We ran WC on a (0 1 0) slab of CdTe (cadmium(II) telluride) (space group Pbca, #61) (18.4 Å thin film) and found that its ionization potential is 5.27 eV. In the lab, CdTe (phase not stated) shows an ionisation energy of 5.78 eV (p-type, quoted as hole affinity).

We ran HSEsol+SOC on Ti2NbRh3 (space group P4/mmm, #123) and found that its density of states within about 0.2 eV of the Fermi level is 0.755 states/eV per atom.

When Pd substituting for Al in RuAl2 (space group I4/mmm) (1 in 18) is calculated with DFT (r2SCAN), the lattice constant a is 3.085 Å, the lattice constant c is 8.718 Å, the mean distance from the doped site to its 14 nearest neighbours is 2.825 Å and the change in volume per atom is 0.880 %.

We ran MS-PBEl on YIrSi3 (space group I4mm, #107) and found that its density of states within about 0.2 eV of the Fermi level is 0.273 states/eV per atom.

When titanium-site scandium (Sc_{Ti}) in Ruddlesden–Popper Sr3Ti2O7 (space group I4/mmm, #139) (substitution level 1/8) is calculated with r2SCAN+rVV10 (remark: doubtful: the moment doesn't fit the electron count, so bands are partly filled on this k-mesh), the net spin moment of the cell is 0.778 μB and the largest spin moment on one atom is 0.096 μB.

When OsGe (space group P2_13, #198) is calculated with HSEsol, the onset of strong absorption (10 per μm) is 1.411 eV, the reflectance at 589 nm is 48.77 %, the refractive index at 589 nm is 5.295, the extinction coefficient at 589 nm is 1.310, the refractive index at 193 nm is 3.216 and the extinction coefficient at 193 nm is 2.471.

We ran DFT-PBEsol on the (010) surface of Hf2RuPdBi2 (space group I-42d) (6.8 Å film) and found that its surface energy is 1.48 J/m².

We ran DFT (r2SCAN) on neutral antisite tungsten on the aluminum sublattice (W_{Al}) (next to 6 Al and 6 V) in V3WAl2C2 (space group P3m1, #156) (32-site supercell) and found that its density of states within about 0.4 eV of the Fermi level is 0.554 states/eV per atom.

We ran r2SCAN+rVV10 on H2Cu3O2F4 (space group P2_1/c, #14) (remark: not the ground state) and found that its largest spin moment on one atom is 0.760 μB.

When zinc-site magnesium (Mg_{Zn}) (site 1 of 3) in CaZn11 (space group I4_1/amd, #141) (substitution level 1/22) is calculated with DFT (LDA), the density of states within about 0.4 eV of the Fermi level is 0.204 states/eV per atom.

We ran DFT (r2SCAN) on neutral antisite strontium on the cadmium sublattice (Sr_{Cd}) in Sr2CdO3 (space group Imm2, #44) (30-atom cell, μi = μi(pure element)) and found that its defect formation energy is -3.53 eV.

When selenium-site tellurium (Te_{Se}) in c-sodium tetraselenophosphate (substitution level 1/16) is calculated with r2SCAN+D3(BJ), the substitution energy is 0.66 eV.